r2SCAN+rVV10 gives AuTeCl7 (P-1, no. 2) an electric field gradient Vzz at Au of -5.24 ×10²¹ V/m², a quadrupole asymmetry parameter for gold of 0.67, an Au quadrupolar coupling constant CQ (absolute value) of 69.3 MHz and a highest-frequency Au NQR line of 37.1 MHz.
r²SCAN predicts that CaMgAuAl (C2/m) has an electric field gradient Vzz at Au of 14.3 ×10²¹ V/m², a quadrupole asymmetry parameter for gold of 0.65, an Au quadrupolar coupling constant CQ (absolute value) of 190 MHz and a highest-frequency Au NQR line of 101 MHz.
r²SCAN predicts that Fe5Al4Si (P4/mmm) has an electric field gradient Vzz at Si of -0.94 ×10²¹ V/m².
r²SCAN predicts that LiIrB (Fddd) has an electric field gradient Vzz at Ir of 28.1 ×10²¹ V/m² and a quadrupole asymmetry parameter for iridium of 0.07.